We ran DFT (r2SCAN) on BaSb₂O₆ (Fddd, #70) and found that its mean Bader basin volume (Ba) is 25.0 Å³, its mean Bader basin volume (Sb) is 9.5 Å³ and its mean Bader basin volume (O) is 15.8 Å³.